| Crystal | Case | Functional | Remark | Result |
|---|---|---|---|---|
| amorphous SiO<sub>2</sub> surface bearing 4.1 OH groups per nm² | reaction O-H* + Ru(cymene)(chd) → O-Ru(cymene)(chd·H)* (Ru(cymene)(chd) = (1,3-cyclohexadiene)(p-cymene)ruthenium), 1.45 nm² cell, gas at 10 Pa | transition-state theory on ωB97M-V//r2SCAN+rVV10 | r2SCAN+rVV10 missed its lab check on sticking probabilities; a lower path may exist; one patch of a glass that a learned potential made; the product can fall back, so it assumes a further step that takes 1 s; the saddle may be that of another motion; the slab has a lower form | log10 of the net rate per site in s⁻¹ at 150 °C, for this reaction in the absence of competing ones -2.7; log10 of the net rate per site in s⁻¹ at 250 °C, for this reaction in the absence of competing ones -4.9; log10 of the net rate per site in s⁻¹ at 350 °C, for this reaction in the absence of competing ones -6.7; log10 of the net rate per site in s⁻¹ at 450 °C, for this reaction in the absence of competing ones -8.0 |
| amorphous Si3N4 with 4.3 NH2 and 4.3 NH per nm² | reaction [C5H7O2]* + Hf(NMe2)4 → NMe2* + [C5H7O2]Hf(NMe2)3 (Hf(NMe2)4 = tetrakis(dimethylamido)hafnium) at a full inhibitor layer of acetylacetone (enol) (bound by Hacac + NH2* → C5H7O2* + NH3; 3.4 per nm²), less one molecule per cell,, 1.16 nm² cell, gas at 10 Pa | transition-state theory on rev-vdW-DF2//r2SCAN+rVV10 | not checked against measurements; from a constrained structure, not a true saddle; its edge-sharing tetrahedra may be unusually reactive; one patch of a glass that a learned potential made; the final products' energy is unknown; the slab has a lower form; with estimated vibrations | log10 of the net rate per site in s⁻¹ at 150 °C, for this reaction in the absence of competing ones -45.7; log10 of the net rate per site in s⁻¹ at 250 °C, for this reaction in the absence of competing ones -38.2; log10 of the net rate per site in s⁻¹ at 350 °C, for this reaction in the absence of competing ones -33.1 |